Computed values

tetragonal Sr<sub>2</sub>BiF<sub>2</sub> in I4/mmm, no. 139 / DFT-PBEsol / density of states within about 0.4 eV of the Fermi level 0.156 states/eV per atom
triclinic La<sub>6</sub>Ge<sub>2</sub>Te<sub>3</sub>S in P-1, no. 2, neutral vacancy on the La sublattice (next to 3 Ge and 3 Te), calculated in a cell of 36 atoms / DFT-r2SCAN / density of states within about 0.4 eV of the Fermi level 0.323 states/eV per atom
trigonal Ti<sub>3</sub>Ta<sub>4</sub>NbC<sub>4</sub> in P3m1, no. 156, Zr incorporated on the Nb sublattice, 1/4 substitution / DFT-PBEsol / density of states within about 0.4 eV of the Fermi level 0.696 states/eV per atom
tetragonal Pt<sub>4</sub>PdCu<sub>4</sub> in I4/mmm, no. 139, neutral vacancy on the Cu sublattice, calculated in a cell of 27 atoms / HISS / density of states within about 0.4 eV of the Fermi level 0.424 states/eV per atom
tetragonal Mn<sub>3</sub>Si<sub>4</sub> in I4/mmm, no. 139, Ge incorporated on the Si sublattice (next to 8 Mn and 6 Si), 1/20 substitution / DFT-PBEsol / density of states within about 0.4 eV of the Fermi level 0.599 states/eV per atom / spin polarisation near the Fermi level -21.56 % / net spin moment of the cell 3.197 μB / largest spin moment on one atom 0.565 μB
orthorhombic SrMgCu<sub>10</sub> in Pmmm, no. 47 / SOGGA / density of states within about 0.4 eV of the Fermi level 0.352 states/eV per atom
hexagonal Ca<sub>2</sub>Cu<sub>2</sub>AsSb in P-6m2, no. 187 / DFT-r2SCAN (remark: doubtful: the average over energy may be far from the value at the Fermi level itself, and can even change the other way) / density of states within about 0.4 eV of the Fermi level 0.216 states/eV per atom
monoclinic Zr<sub>2</sub>Ti<sub>2</sub>Te<sub>3</sub>Se<sub>4</sub>S in Pm, no. 6 / r2SCAN+rVV10 / density of states within about 0.4 eV of the Fermi level 0.303 states/eV per atom